{"compound": "AgVZr", "space_group": "P4/nmm", "system": "Mo_{V}, on 1 of 8 sublattice sites", "method": "HSE06 hybrid DFT", "substitution energy [eV]": -0.26}
{"compound": "PdPt₅", "space_group": "P4/mmm", "system": "(110)-oriented surface, film 3.9 angstroms in thickness", "method": "GAM", "remark": "doubtful", "DOS within ~0.2 eV of EF [states/eV per atom]": 1.791}
{"compound": "BiCuSe₂", "space_group": "Pnma", "method": "MS-B86bl", "remark": "doubtful: it includes the strain energy of another functional's geometry", "heat of formation [eV atom⁻¹]": -0.16, "measured": "BiCuSe2 (phase not stated): formation enthalpy = -105.9 kJ/mol (298 K, EMF)"}
{"compound": "hexagonal GeSb4Te7", "space_group": "P-3m1", "system": "Ir substituting for Sb (site 2 of 2), 1 in 12", "method": "rVV10", "computed energy gap between occupied and unoccupied states [eV]": 0.079}